Formula & Space group & Case & Theory & Remark & Result \\
\hline
C4H6O6(aq) & - & singlet, protonated at alcohol O ×2 and carboxyl O ×2; ligand, in any protonation state: L-tartrate & ωB97M-V/SMD//B3LYP-D4 with no outer waters & - & most negative donor atom charge (IAO) -0.63 e; highest IAO charge on any H atom 0.438 e \\
monoclinic HfO2 & - & point defect V_O, O site, CN = 3 (Hf), d_avg = 2.08 Å, M = 0 μB (q = +2), 1 μB (q = +1) & r2SCAN & the host also self-traps holes; such energies were too low in their lab check & vertical optical emission energy, defect to valence band, charge +1 before capture 1.65 eV; vertical optical transition energy for hole ionization at q = +2 4.03 eV \\
amorphous InGaZnO4 & - & O atom (bonded to 4 In; 3.67 Å from the defect) at an O vacancy holding one H (charge -1; as H on metal; the missing O was bonded to 2 Ga and 1 Zn; nearest metals In at 2.0 Å, In at 2.1 Å, In at 2.4 Å, Ga at 2.8 Å and Ga at 3.5 Å) & r2SCAN & not checked against measurements; a learned potential made the glass; it may ionize in a larger cell; metals trap two of the electrons, and in HSE06 such forms are almost never as stable as charge +1; without the cell's charged background, about 0.2 eV higher per unit of positive charge; with the core hole its sign may differ & initial-state contribution to the O 1s binding energy shift from the average over O atoms in the defect-free film 0.14 eV; initial-state O 1s core-level binding energy shift relative to the same atom in the defect-free structure 0.13 eV \\
diamond cubic Si & - & point defect Fe_i, charge +1, spin 3/2, about C3v symmetry, nucleus: Si with 4 Si at 2.35 to 2.42 Å and 1 Fe at 2.43 Å, 2.43 Å from the atom with the most spin, mean of 3 alike & PBEsol on HSE06 geometries & the isotropic part lacks core polarization & Fermi-contact hyperfine coupling a for silicon-29 1.96 MHz; ²⁹Si anisotropic hyperfine parameter b (with A∥ = a + 2b) 1.71 MHz \\
CN/Ir(211) & - & surface cell area 1.09 nm² & r2SCAN+rVV10//rev-vdW-DF2 & the surface itself rearranges & adlayer energy of formation normalized per adsorbate, 14.6 adsorbates per nm², reference gases CH4, NH3 and H2 3.28 eV \\
Cu & Fm-3m, #225 & Zr-O pair (Zr on Cu's site and interstitial O), supercell, N_sites = 108 & PBEsol on rescaled r2SCAN geometries & not checked against measurements; only an order of magnitude, with no vibrational entropy & log₁₀ Keq for the pairing reaction X + Y ⇌ XY at 100 °C (dilute limit, concentrations normalized per host atom) 16.1; log₁₀ Keq for the pairing reaction X + Y ⇌ XY at 400 °C (dilute limit, concentrations normalized per host atom) 9.2 \\
reaction Rh(cod)(Cp)* → Rh(cod)* + (Cp)* on Rh(111) precovered with 5.1 H per nm² & - & 1.57 nm² cell, cod: 1,5-cyclooctadiene & harmonic transition-state theory on r2SCAN+rVV10//rev-vdW-DF2 & the same calculation in rev-vdW-DF2 missed its lab check on clean surfaces' barriers; the path may rise further; any barrier to entering the layer is left out; only an estimate, as no saddle converged; the slab's lower magnetic state isn't used; may be too fast, as any rise to the separated fragments isn't counted & log10 of the reactive uptake coefficient at 300 °C, excluding site blocking by the layer 0.0 \\
amorphous SiO2 with 4.1 OH per nm² & - & band of the bend of OH bonded to Hf and Si (mixed with the torsion of OH bonded to Si; the lower in wavenumber of 2 such; one mode per cell) at the reacting site before the step O-H* + (O)2HfCl2* → (O)3HfCl* + HCl (earlier: HfCl4 binds at O-H and loses Cl as HCl, then the grafted group loses Cl as HCl to another O-H), 1.5 nm² cell & rev-vdW-DF2 & such values missed their lab check in r2SCAN+rVV10; one small patch, and a learned potential made the glass; less sure, as it couples to atoms that were held & band position (harmonic approximation) 503 cm-1 \\
perovskite GdScO3 & - & (001) film at 0% biaxial strain, space group Pnma, pseudocubic axes a ≤ b, single domain at 0 K and fixed strain & PBEsol & not checked against measurements; functionals give different space groups & static relative permittivity εr (lowest principal value) 22.4; intermediate principal value of the static permittivity tensor 26.1; largest principal static dielectric constant 28.5 \\
amorphous In-Ga-Zn oxide (In:Ga:Zn = 2:1:1) & - & O atom (bonded to 1 In, 1 Ga and 1 Zn; 1.77 Å from the defect) at interstitial H (charge -1; as a hydroxyl; nearest metals Zn at 2.4 Å, Zn at 2.5 Å, In at 2.6 Å, In at 2.8 Å and In at 3.0 Å) & r2SCAN & such values missed their lab check; a learned potential made the glass; metals trap two of the electrons, and in HSE06 such forms are almost never as stable as charge +1 & ¹⁷O quadrupolar coupling constant C_Q 3.59 MHz; quadrupolar asymmetry 0.75 \\
Al_Ti substitutional defect at the 180° DW on (100) in tetragonal PbTiO3 & - & a and b fixed to the SrTiO3 lattice, q = -1, defect site (0.5, 0.5, 0.5) in the paraelectric reference cell, 65 Å² of wall per defect, wall kept planar as it moves & LDA on r2SCAN+rVV10 geometries & not checked against measurements; uncorrected for its images' field, which can attract the wall; may not be converged with the cell's length & activation energy for the domain wall to step through the defect (easier direction) 0.253 eV; energy barrier for the domain wall to step through the defect in the harder direction 0.253 eV; highest overall energy barrier for domain-wall motion past the defect in the easier direction 0.484 eV; overall DW propagation barrier across the defect site (harder direction) 0.486 eV \\
SiI3OCH(CH3)2* dissociation into SiI2OCH(CH3)2* and I* on the Si-terminated C49-TiSi2(021) surface (a < c < b) & - & - & RPBE//rev-vdW-DF2 & - & Ea,app (from the gas-phase reactant) 0.52 eV \\
β-Si3N4(0001) with 6.0 × 10¹⁴ OH/cm² and 6.0 × 10¹⁴ NH/cm² & - & etch step (*N)2(*NH)SiF + HCl(g) → (*N)2SiClF···*NH2 (HCl adding across the Si-N back bond (to *NH)), 1.50 nm² surface cell & r2SCAN+rVV10 & the surface is metastable, as it has a lower form & equilibrium length of the product's new Si-Cl bond 2.33 angstrom; equilibrium length of the product's new N-H bond 1.03 angstrom \\
clean Ru(0001) & - & reaction Ru(tmm)(CO)3 → C7H5O3Ru* + H* (by C-H scission; Ru(tmm)(CO)3 = tricarbonyl(trimethylenemethane)ruthenium) at a full inhibitor layer of methanethiol (bound by MeSH → CH3S* + ½ H2; 6.3 per nm²), 1.57 nm² supercell & r2SCAN+rVV10 & not checked against measurements; the inhibitors move aside, over an unknown barrier & reaction energy before product desorption, relative to the separated reactants 0.77 eV \\
amorphous GaZnO_x (Ga/Zn = 5/1) & - & O atom (bonded to 2 Ga and 1 Zn; 3.61 Å from the defect) at an O vacancy (charge +2; the missing O was bonded to 2 Ga and 1 Zn; nearest metals Ga at 2.0 Å, Zn at 2.4 Å, Ga at 2.9 Å, Ga at 3.0 Å and Ga at 3.1 Å) & LAK on r2SCAN geometries & such values missed their lab check; a learned potential made the glass; includes a lasting rearrangement of the glass & ¹⁷O quadrupolar coupling constant C_Q 4.98 MHz \\
gaseous SiF(NH2) & - & name: amidofluorosilicon & binary-encounter-Bethe (BEB) theory on Hartree-Fock orbitals with an ωB97M-V threshold & not checked against measurements & Maxwell-averaged electron ionisation rate coefficient ⟨σv⟩ at Te = 2 eV 1.9e-16 m³/s; Maxwell-averaged electron ionisation rate coefficient ⟨σv⟩ at Te = 3 eV 1.4e-15 m³/s; Maxwell-averaged electron ionisation rate coefficient ⟨σv⟩ at Te = 5 eV 8.7e-15 m³/s; Maxwell-averaged electron ionisation rate coefficient ⟨σv⟩ at Te = 10 eV 4.3e-14 m³/s \\
AlNi & Pm-3m, #221 & sheared along [-1-11] on (112), cell otherwise free to relax & r2SCAN & - & shear stress (true) at 21% applied shear strain 6.28 GPa; shear stress (true) at 24.5% applied shear strain 6.91 GPa; shear stress (true) at 28% applied shear strain 7.29 GPa; shear stress (true) at 31.5% applied shear strain 7.91 GPa; shear stress (true) at 35% applied shear strain 8.11 GPa; shear stress (true) at 38.5% applied shear strain 8.38 GPa \\
Pca2₁ ZrO2 with an uncompensated oxygen-vacancy concentration of 3.12% of the O sublattice & - & zero stress, Zr32O62 supercell, lowest-energy unconstrained polarization switching path found for 32 formula units & PBEsol & not checked against measurements; a path that begins at a vacancy wasn't tried & energy barrier for polarization reversal 43.8 meV per formula unit \\
amorphous multicomponent oxide with In, Ga and Zn cations in a mole ratio of 10:1:1 & - & In atom (bonded to 6 O at 2.15 to 2.32 Å), sample 1, generated by quenching, no defect introduced & HSE06 on r2SCAN geometries & such values missed their lab check, which had only other elements; a learned potential made the glass; the sign means little, as η is near 1 & indium-115 quadrupolar coupling C_Q 147 MHz \\
nitrogen incorporated in place of oxygen in an amorphous In-Ga-O network (In-to-Ga ratio of 1 to 1) & - & O site originally coordinated by three Ga (1.89, 1.92, 2.20 Å) and one In (2.16 Å) & DD-PBE0 & a learned potential made the glass; not checked against measurements, and a related check on crystals missed; one site in one model; includes a lasting rearrangement of the glass & (+1/-1) CTL below the CBM 1.33 eV; (+1/-1) CTL above the VBM 2.41 eV \\
gaseous PF5 & - & name: phosphorus pentafluoride & PBE0-D3(BJ)//ωB97X-D3(BJ) & - & IE_v 14.75 eV \\
pair of neutral Ti and As atoms in vacuum & - & minimum-energy electronic state among those found & scalar-relativistic r2SCAN & - & ΔE from the lowest to the next-lowest electronic configuration found at R = 0.45 Å 0.37 eV; ΔE from the lowest to the next-lowest electronic configuration found at R = 0.5 Å 0.75 eV; ΔE from the lowest to the next-lowest electronic configuration found at R = 0.7 Å 0.48 eV; ΔE from the lowest to the next-lowest electronic configuration found at R = 0.9 Å 0.94 eV; ΔE from the lowest to the next-lowest electronic configuration found at R = 1 Å 0.42 eV; ΔE from the lowest to the next-lowest electronic configuration found at R = 1.2 Å 0.78 eV \\
a-TiO2 (4.1 OH/nm²) & - & reaction Hf(NMe2)4 → Hf(NMe2)3* + NMe2* (Hf(NMe2)4 = tetrakis(dimethylamido)hafnium), 1.46 nm² supercell & r2SCAN+rVV10 & this method missed its lab check on barriers; one patch of a glass that a learned potential made & activation energy Ea referenced to the adsorbed state 1.07 eV; ΔE‡ relative to the separated reactants -1.44 eV \\
the gas-phase dissociative electron attachment e⁻ + SeCl(NCO) → Se(NCO) + Cl⁻ & - & - & r2SCAN-D4//ωB97X-D3(BJ) & not checked against measurements & thermochemical threshold at 0 K -1.05 eV \\